compound & symmetry & case & theory & result \\
\hline
monoclinic GaInO$_{3}$ & C2/m & biaxially strained by +1.6% in the (001) plane & DFT (PBEsol) & first-shell In bond distance (max.) 2.276 Å; lattice strain Δd/d$_{0}$ of the (001) planes -1.060 % \\
indium oxide In$_{2}$O$_{3}$ & C2/m & biaxially strained by -2% in the (100) plane & DFT (r2SCAN) & first-shell In bond distance (max.) 2.288 Å; lattice strain Δd/d$_{0}$ of the (100) planes 1.953 % \\
InAlN2 & Pmn21 & -3% biaxial strain in the (001) plane & DFT (PBE) & first-shell In bond distance (max.) 2.162 Å; lattice strain Δd/d$_{0}$ of the (001) planes 2.055 % \\
ordered In$_{0.5}$Ga$_{0.25}$Al$_{0.25}$Sb & Pmm2 & biaxially strained by -1% in the (001) plane & DFT (PBEsol) & first-shell In bond distance (max.) 2.795 Å; lattice strain Δd/d$_{0}$ of the (001) planes 1.055 % \\
indium aluminum nitride InAl$_{2}$N$_{3}$ & Cmc2$_{1}$ & +1.5% uniaxial deformation along [001] & DFT (r2SCAN) & first-shell In bond distance (max.) 2.160 Å; ⟨ε$_{⊥}$⟩ -0.314 % \\
ordered Sc$_{0.5}$In$_{0.25}$Al$_{0.25}$N & Cmmm & -1% uniaxial deformation along [100] & DFT (PBE) & first-shell In bond distance (max.) 2.341 Å; ⟨ε$_{⊥}$⟩ 0.221 % \\
Cu6InBi & Pmm2 & +1.2% biaxial strain in the (001) plane & DFT (PBE) & first-shell In bond distance (max.) 2.936 Å; lattice strain Δd/d$_{0}$ of the (001) planes -1.633 % \\
ordered In$_{0.875}$Al$_{0.125}$P$_{0.25}$As$_{0.75}$ & Pm & pressurized to 6 GPa & DFT (PBE) & first-shell In bond distance (max.) 2.607 Å; ΔV/V -8.824 % \\
indium gallium phosphide In$_{2}$GaP$_{3}$ & Imm2 & +1.6% uniaxial deformation along [010] & DFT (PBEsol) & first-shell In bond distance (max.) 2.555 Å; ⟨ε$_{⊥}$⟩ -0.426 % \\
Ag$_{3}$CuIn$_{4}$ intermetallic & Pmm2 & biaxially strained by +1.5% in the (001) plane & DFT (r2SCAN) & first-shell In bond distance (max.) 3.314 Å; lattice strain Δd/d$_{0}$ of the (001) planes -2.892 % \\
Sr4AuInN2 (strontium gold indium nitride) & Amm2 & +3.6% uniaxial strain along [100] & DFT (PBEsol) & first-shell In bond distance (max.) 2.958 Å; ⟨ε$_{⊥}$⟩ -0.936 % \\
Ag$_{2}$Cu$_{3}$InSn$_{2}$ intermetallic & Pm & pressurized to 1.5 GPa & DFT (r2SCAN) & first-shell In bond distance (max.) 3.099 Å; ΔV/V -1.749 % \\
yttrium scandium indium nitride YSc$_{2}$In$_{2}$N$_{5}$ & Imm2 & -0.5% uniaxial deformation along [100] & DFT (PBE) & first-shell In bond distance (max.) 2.438 Å; ⟨ε$_{⊥}$⟩ 0.113 % \\
ordered In$_{0.75}$Al$_{0.25}$P$_{0.5}$As$_{0.5}$ & Pmm2 & - & DFT (PBE) & first-shell In bond distance (max.) 2.650 Å \\
CuIn5S4Se4 & Cmm2 & -3% uniaxial strain along [010] & DFT (r2SCAN) & first-shell In bond distance (max.) 2.645 Å; ⟨ε$_{⊥}$⟩ 0.727 % \\
ordered Sc$_{0.75}$Al$_{0.125}$In$_{0.125}$N & P2/m & +0.5% uniaxial deformation along [010] & DFT (PBE) & first-shell In bond distance (max.) 2.300 Å; ⟨ε$_{⊥}$⟩ -0.100 % \\
In3Ga4AlAs8 & Pm & +1% biaxial strain in the (001) plane & DFT (PBE) & first-shell In bond distance (max.) 2.673 Å; lattice strain Δd/d$_{0}$ of the (001) planes -0.550 % \\
ordered In$_{0.875}$Ga$_{0.125}$ & Cmmm & +1.5% uniaxial deformation along [100] & DFT (PBE) & first-shell In bond distance (max.) 3.396 Å; ⟨ε$_{⊥}$⟩ -0.696 % \\
InOBr & Pmmn & +3% uniaxial deformation along [010] & PBE+D3(BJ) & first-shell In bond distance (max.) 2.247 Å; ⟨ε$_{⊥}$⟩ -0.909 % \\
scandium indium nitride Sc$_{2}$InN$_{3}$ & Immm & -3.6% uniaxial deformation along [100] & DFT (PBE) & first-shell In bond distance (max.) 2.319 Å; ⟨ε$_{⊥}$⟩ 0.802 % \\
scandium indium aluminum nitride Sc$_{3}$InAl$_{2}$N$_{6}$ & Cm & biaxially strained by -1.5% in the (001) plane & DFT (PBEsol) & first-shell In bond distance (max.) 2.292 Å; lattice strain Δd/d$_{0}$ of the (001) planes 0.638 % \\
ordered In$_{0.75}$Ga$_{0.25}$As & Amm2 & pressurized to 4 GPa & DFT (PBE) & first-shell In bond distance (max.) 2.635 Å; ΔV/V -6.517 % \\
InAlPSb & Pmm2 & - & DFT (PBEsol) & first-shell In bond distance (max.) 3.235 Å \\
InGaSe2 & I222 & -2% biaxial strain in the (001) plane & DFT (PBE) & first-shell In bond distance (max.) 3.390 Å; lattice strain Δd/d$_{0}$ of the (001) planes 1.712 % \\
Cu3In5Sn3Sb & Amm2 & -0.8% uniaxial strain along [010] & DFT (PBEsol) & first-shell In bond distance (max.) 3.589 Å; ⟨ε$_{⊥}$⟩ 0.362 % \\
ordered In$_{0.2}$Ga$_{0.6}$Al$_{0.2}$Sb & Imm2 & biaxially strained by -1.2% in the (001) plane & DFT (PBE) & first-shell In bond distance (max.) 2.824 Å; lattice strain Δd/d$_{0}$ of the (001) planes 1.101 % \\
Zr$_{4}$Co$_{2}$In$_{5}$ intermetallic & P2/m & biaxially strained by -1.5% in the (001) plane & DFT (PBEsol) & first-shell In bond distance (max.) 3.355 Å; lattice strain Δd/d$_{0}$ of the (001) planes 1.171 % \\
ordered InP$_{0.4}$As$_{0.6}$ & Imm2 & biaxially strained by +1.5% in the (010) plane & DFT (r2SCAN) & first-shell In bond distance (max.) 2.657 Å; lattice strain Δd/d$_{0}$ of the (010) planes -0.954 % \\
In2AlGaMg2O8 & Pm & +1% uniaxial strain along [001] & DFT (PBE) & first-shell In bond distance (max.) 2.247 Å; ⟨ε$_{⊥}$⟩ -0.296 % \\
InGaPSb & Pmm2 & -0.8% biaxial strain in the (001) plane & DFT (PBE) & first-shell In bond distance (max.) 2.797 Å; lattice strain Δd/d$_{0}$ of the (001) planes 0.764 % \\
Ag$_{2}$In intermetallic & Pmm2 & biaxially strained by +2.4% in the (100) plane & DFT (PBE) & first-shell In bond distance (max.) 3.617 Å; lattice strain Δd/d$_{0}$ of the (100) planes -2.421 % \\
ordered In$_{0.5}$Ga$_{0.5}$Se$_{0.25}$Te$_{0.75}$ & Fmm2 & biaxially strained by +3% in the (100) plane & DFT (r2SCAN) & first-shell In bond distance (max.) 2.841 Å; lattice strain Δd/d$_{0}$ of the (100) planes -0.958 % \\